Compound & Space group & System & Method & Remark & ²⁹Si a_iso [MHz] & Anisotropic HF interaction constant b for ²⁹Si (defined by A∥ = a + 2b) [MHz] \\
\hline
diamond cubic Si & Fd-3m & nearest-neighbor N_{Si}–Sn_{Si} pair, charge 0, spin 1/2, about C3v symmetry, nucleus: Si with 3 Si at 2.33 to 2.34 Å and 1 Sn at 2.54 Å, 2.54 Å from the atom with the most spin, mean of 3 alike & hybrid DFT (HSE06) & the isotropic part lacks core polarization & -3.16 & -3.06 \\
quartz (SiO2) & P3221 & N_{i} defect, charge -2, spin 1/2, about C1 symmetry, nucleus: Si with 4 O at 1.68 to 1.74 Å and 1 N at 1.76 Å, 1.76 Å from the atom with the most spin & r2SCAN on HSE06 geometries & this charge is never the stable one; the isotropic part lacks core polarization & 33.0 & -3.15 \\
4H-SiC & P63mc & nearest-neighbor C_{Si}–V_{Si} pair, 4H polytype, charge -2, spin 1, on the hexagonal site of Si and the quasi-cubic site of Si, about C1 symmetry, nucleus: Si with 4 C at 1.87 to 1.91 Å, 1.89 Å from the atom with the most spin, mean of 2 alike & DD-PBE0 on HSE06 geometries & the isotropic part lacks core polarization & 16.6 & 0.42 \\
Si2N2O & Cmc21 & B on Si's site next to interstitial H, charge +1, spin 1/2, about C1 symmetry, nucleus: Si with 1 O at 1.61 Å and 3 N at 1.70 to 1.82 Å, 1.82 Å from the atom with the most spin & PBEsol on HSE06 geometries & the isotropic part lacks core polarization & 15.3 & 0.24 \\
zinc blende Si0.5Ge0.5 & F-43m & nearest-neighbor C_{Si}–V_{Si} pair, an ordered alloy, charge +1, spin 1/2, about Cs symmetry, nucleus: Si with 4 Ge at 2.39 to 2.47 Å, 2.47 Å from the atom with the most spin, mean of 2 alike & PBEsol on HSE06 geometries & sensitive to the k-mesh; the isotropic part lacks core polarization & -12.5 & -2.73 \\
beta-Si3N4 & - & Ti_{i} defect, charge 0, spin 1, about Ci symmetry, nucleus: Si with 4 N at 1.72 to 1.75 Å, 2.8 Å from the atom with the most spin, mean of 2 alike & hybrid DFT (HSE06) & this charge is never the stable one; the isotropic part lacks core polarization & -0.63 & -1.18 \\
HfSiO4 & I41/amd & V_{Hf} defect, charge +1, spin 1/2, about C1 symmetry, nucleus: Si with 4 O at 1.62 to 1.63 Å, 3.43 Å from the atom with the most spin & DD-PBE0 on HSE06 geometries & the state is in doubt; the isotropic part lacks core polarization & 1.46 & -0.37 \\